Calculated properties

hexagonal intermetallic Au2Ga2Sn in P63/mmc was studied in HISS, where its density of states within about 0.2 eV of the Fermi energy equals 0.273 states/eV per atom.
A (110)-oriented surface of chalcopyrite In0.5Ga0.5Sb (13.4 Å slab) was studied in r2SCAN+rVV10 (remark: doubtful: it includes the strain energy of another functional's geometry), where its surface energy σ equals 0.62 J/m^2.
Within GGA-PBEsol, a (11-20)-oriented surface of rhombohedral zinc molybdenum fluoride ZnMoF6 in R-3 (13.0 Å slab) is found to have a work function of 5.59 eV.
The (110) surface of ScSeS in P-1 (11.5 Å film) was studied in HISS (remark: doubtful: it includes the strain energy of another functional's geometry), where its surface energy σ equals 0.62 J/m^2.
Within SCAN, a (11-20)-oriented surface of rhombohedral magnesium lead tin sulfide MgPb3SnS5 in R3m (4.0 Å slab) is found to have an E_vac − E_CBM of 2.92 eV.
A neutral Te vacancy (site 3 of 3) in monoclinic palladium gold telluride Pd3AuTe8 in C2/m (36 atoms per supercell) was studied in TM, where its density of states within about 0.4 eV of the Fermi energy equals 0.503 states/eV per atom.
Within vdW-DF-cx, a (11-20)-oriented surface of trigonal sodium silver cadmium selenide NaAgCdSe2 in P3m1 (8.7 Å slab) is found to have a VBM depth below vacuum of 5.04 eV.
The (11-20) surface of PtAgCu5Al in R3m (10.4 Å film) was studied in GGA-PBEsol, where its calculated band gap equals 0.00 eV.
tetragonal cesium bromide CsBr2 in I4/mmm was studied in HSE, where its calculated band gap equals 3.23 eV.
Within GGA-PBEsol, substitutional Ag on the Cd site in cubic cadmium selenide CdSe in Fm-3m (substitution level 1/16) is found to have a density of states within about 0.4 eV of the Fermi energy of 0.331 states/eV per atom.
A (111)-oriented surface of cubic intermetallic Ti3In in Pm-3m (4.7 Å slab) was studied in r2SCAN+SOC, where its work function equals 4.26 eV.
Within GGA-PBEsol, substitutional Ga on the Si site (4-fold site) in orthorhombic plutonium platinum silicide PuPt2Si2 in Cmme (substitution level 1/12) (remark: not the ground state) is found to have a density of states within about 0.4 eV of the Fermi energy of 1.768 states/eV per atom, an electron spin polarization in an energy window around E_F of 70.75 % and a net μ_spin per cell of 31.98 Bohr magnetons.
tetragonal intermetallic SrLaCu2Ga12 in I4/mmm was studied in GGA-PBEsol, where its ΔE_f equals -0.37 eV per atom.
The (100) surface of Ba3Al2Ge2 in Immm (4.3 Å film) was studied in r²SCAN, where its work function equals 2.36 eV.
Within SevenNet-0 (machine-learned potential), trigonal intermetallic Mn2PtNi9 in P-3m1 is found to have a bulk elastic modulus of 197 GPa.
Substitutional C on the Se site in 2H-TaSe2 in P63/mmc (substitution level 1/16) was studied in HSE03 (remark: doubtful: the cells may differ in a second way, such as a distortion that only some of them made, so their differences needn't come from the stated change), where its density of states within about 0.4 eV of the Fermi energy equals 0.403 states/eV per atom.